Calculated properties

Calculations on the gas-phase dissociative ionization e⁻ + Cr(CO)5(CNMe) → Cr(CO)5⁺ + CNMe + 2 e⁻ (CNMe: methyl isocyanide) with r²SCAN-D4//ωB97X-D3(BJ) (remark: the double hybrid and the other functionals disagree; a ground state's spin is unsure) yield a thermodynamic threshold energy at 0 K of 10.44 eV.

Calculations on the gas-phase dissociative ionization e⁻ + HNMe2 → NMe2⁺ (rearranged) + H + 2 e⁻ (parent molecule: dimethylamine) with B2GP-PLYP-D3(BJ)//ωB97X-D3(BJ) (remark: this method's mean absolute error is over its lab check's limit) yield a thermodynamic threshold energy at 0 K of 9.60 eV.

With B2GP-PLYP-D3(BJ)//ωB97X-D3(BJ), we obtain for the gas-phase dissociative electron attachment e⁻ + PH(NEt2)2 → PH(NEt2)⁻ + NEt2 (remark: not checked against measurements) a thermodynamic threshold energy at 0 K of 2.12 eV.

With CCSD(T)//ωB97X-D3(BJ), we obtain for the gas-phase dissociative ionization e⁻ + BMe2Ph → BMe2 + Ph⁺ + 2 e⁻ (remark: not checked against measurements) a thermodynamic threshold energy at 0 K of 13.24 eV.

Calculations on the gas-phase ion-pair formation e⁻ + GaPhCl2 → GaPhCl⁺ + Cl⁻ + e⁻ with CCSD(T)//ωB97X-D3(BJ) (remark: not checked against measurements) yield a thermodynamic threshold energy at 0 K of 7.74 eV.

Calculations on the gas-phase dissociative ionization e⁻ + SbCl3(py) → SbCl2(py) + Cl⁺ + 2 e⁻ (py: pyridine) with PBE0-D3(BJ)//ωB97X-D3(BJ) (remark: not checked against measurements) yield a thermodynamic threshold energy at 0 K of 16.42 eV.

Calculations on the gas-phase ion-pair formation e⁻ + B(NMe2) → B⁻ + NMe2⁺ (rearranged) + e⁻ with CCSD(T)//ωB97X-D3(BJ) (remark: not checked against measurements) yield a thermodynamic threshold energy at 0 K of 10.61 eV.

With PBE0-D3(BJ)//ωB97X-D3(BJ), we obtain for the gas-phase dissociative electron attachment e⁻ + Sc(iPr)Cl₂ → ScCl₂⁻ + iPr (remark: not checked against measurements) a thermodynamic threshold energy at 0 K of 1.20 eV.

Calculations on the gas-phase dissociative ionization e⁻ + Mg(NEtMe)2 → Mg(NEtMe)⁺ (rearranged) + NEtMe + 2 e⁻ with ωB97M-V//ωB97X-D3(BJ) (remark: not checked against measurements) yield a thermodynamic threshold energy at 0 K of 9.57 eV.

Calculations on gas-phase DEA of the acetamidinate compound TiCl₃(Me-amd) to neutral TiCl₃ plus the free N,N'-dimethylacetamidinate anion (Me-amd: N,N'-dimethylacetamidinato) with PBE0-D3(BJ)//ωB97X-D3(BJ) (remark: not checked against measurements) yield a thermodynamic threshold energy at 0 K of 1.89 eV.

With PBE0-D3(BJ)//ωB97X-D3(BJ), we obtain for the gas-phase dissociative electron attachment e⁻ + Pd(MeCp)(allyl) → Pd(MeCp) + allyl⁻ (remark: not checked against measurements) a thermodynamic threshold energy at 0 K of 2.55 eV.

With CCSD(T)//ωB97X-D3(BJ), we obtain for the gas-phase dissociative ionization e⁻ + Si(CH2tBu)F3 → SiF3 + CH2tBu⁺ (rearranged) + 2 e⁻ (remark: not checked against measurements) a thermodynamic threshold energy at 0 K of 10.86 eV.

Calculations on the gas-phase ion-pair formation e⁻ + Pd(OH)(Me-amd) → Pd(Me-amd)⁺ + OH⁻ + e⁻ (Me-amd: N,N'-dimethylacetamidinato) with PBE0-D3(BJ)//ωB97X-D3(BJ) (remark: not checked against measurements) yield a thermodynamic threshold energy at 0 K of 7.89 eV.

With ωB97M-V//ωB97X-D3(BJ), we obtain for the electron-induced fragmentation of a free La(OAc)₃ molecule into La(OAc)₂ + OAc⁺ + 2e⁻ with the ion in a rearranged structure (remark: not checked against measurements) a thermodynamic threshold energy at 0 K of 13.72 eV.

With PBE0-D3(BJ)//ωB97X-D3(BJ), we obtain for the gas-phase dissociative electron attachment e⁻ + Sc(allyl)3 → Sc(allyl)2⁻ + allyl (remark: not checked against measurements; a ground state's spin is unsure) a thermodynamic threshold energy at 0 K of 2.44 eV.

Calculations on the gas-phase dissociative electron attachment e⁻ + TePhCl → TeCl + Ph⁻ with r²SCAN-D4//ωB97X-D3(BJ) (remark: not checked against measurements) yield a thermodynamic threshold energy at 0 K of 1.64 eV.

With PBE0-D3(BJ)//ωB97X-D3(BJ), we obtain for the gas-phase ion-pair formation e⁻ + Y(NMe2)2(OH) → Y(NMe2)2⁺ + OH⁻ + e⁻ (remark: not checked against measurements) a thermodynamic threshold energy at 0 K of 8.77 eV.

With ωB97M-V//ωB97X-D3(BJ), we obtain for gas-phase electron-impact loss of the hmds ligand as a rearranged cation from GaCl₂(hmds), leaving neutral GaCl₂ with 2 e⁻ in the final state (hmds: bis(trimethylsilyl)amido) (remark: not checked against measurements) a thermodynamic threshold energy at 0 K of 9.51 eV.

Calculations on the gas-phase dissociative electron attachment e⁻ + Hf(iPr)Cl3 → Hf(iPr)Cl2 + Cl⁻ with CCSD(T)//ωB97X-D3(BJ) (remark: not checked against measurements) yield a thermodynamic threshold energy at 0 K of 1.95 eV.

Calculations on the gas-phase dissociative ionization e⁻ + Ti(NCO)(NMe2)3 → Ti(NCO)(NMe2)2 + NMe2⁺ (rearranged) + 2 e⁻ with ωB97M-V//ωB97X-D3(BJ) (remark: not checked against measurements) yield a thermodynamic threshold energy at 0 K of 8.99 eV.

With r²SCAN-D4//ωB97X-D3(BJ), we obtain for the gas-phase ion-pair formation e⁻ + VH(vinyl)3 → VH(vinyl)2⁺ (rearranged) + C2H3⁻ + e⁻ (remark: not checked against measurements) a thermodynamic threshold energy at 0 K of 7.68 eV.

Calculations on the gas-phase dissociative electron attachment e⁻ + SeMe(NHtBu) → SeMe⁻ + NHtBu with B2GP-PLYP-D3(BJ)//ωB97X-D3(BJ) (remark: not checked against measurements) yield a thermodynamic threshold energy at 0 K of 0.62 eV.

With CCSD(T)//ωB97X-D3(BJ), we obtain for the gas-phase dissociative electron attachment e⁻ + GeMe3(NSi2H6) → GeMe2(NSi2H6)⁻ + CH3 (remark: not checked against measurements) a thermodynamic threshold energy at 0 K of 1.50 eV.

Calculations on the gas-phase dissociative electron attachment e⁻ + Co(NH2)(cod) → Co(cod)⁻ + NH2 (cod: 1,5-cyclooctadiene) with B2GP-PLYP-D3(BJ)//ωB97X-D3(BJ) (remark: not checked against measurements; spin-contaminated; a ground state's spin is unsure) yield a thermodynamic threshold energy at 0 K of 3.24 eV.

With B2GP-PLYP-D3(BJ)//ωB97X-D3(BJ), we obtain for the gas-phase ion-pair formation e⁻ + SeMePh → SeMe⁻ + Ph⁺ + e⁻ (remark: not checked against measurements) a thermodynamic threshold energy at 0 K of 9.69 eV.

Calculations on the reaction GeF₄(NH₃)(g) + e⁻ → GeF₃(NH₃)⁺(g) + F⁻(g) + e⁻ with CCSD(T)//ωB97X-D3(BJ) (remark: not checked against measurements) yield a thermodynamic threshold energy at 0 K of 8.98 eV.

With CCSD(T)//ωB97X-D3(BJ), we obtain for the gas-phase dissociative electron attachment e⁻ + ZrCl2(NEtMe) → ZrCl2 + NEtMe⁻ (remark: not checked against measurements) a thermodynamic threshold energy at 0 K of 3.63 eV.

Calculations on the gas-phase dissociative electron attachment e⁻ + P(NHMe)3 → P(NHMe)2 + NHMe⁻ with B2GP-PLYP-D3(BJ)//ωB97X-D3(BJ) (remark: not checked against measurements) yield a thermodynamic threshold energy at 0 K of 2.86 eV.

Calculations on the gas-phase dissociative electron attachment e⁻ + SnCl2(NEtMe) → SnCl(NEtMe)⁻ + Cl with CCSD(T)//ωB97X-D3(BJ) (remark: not checked against measurements) yield a thermodynamic threshold energy at 0 K of 1.26 eV.

Calculations on the gas-phase dissociative electron attachment e⁻ + YCl2(NMe2) → YCl2 + NMe2⁻ with r²SCAN-D4//ωB97X-D3(BJ) (remark: not checked against measurements) yield a thermodynamic threshold energy at 0 K of 3.21 eV.

With CCSD(T)//ωB97X-D3(BJ), we obtain for the gas-phase dissociative ionization e⁻ + IrH(chd) → Ir(chd) + H⁺ + 2 e⁻ (chd: 1,3-cyclohexadiene) (remark: not checked against measurements; some of this molecule's thresholds have a large triples correction) a thermodynamic threshold energy at 0 K of 17.36 eV.

Calculations on the dissociative ionization channel SbCl₃(thf) + e⁻ → SbCl₂(thf)⁺ + Cl + 2 e⁻ in the gas phase (thf: tetrahydrofuran) with ωB97M-V//ωB97X-D3(BJ) (remark: not checked against measurements) yield a thermodynamic threshold energy at 0 K of 9.82 eV.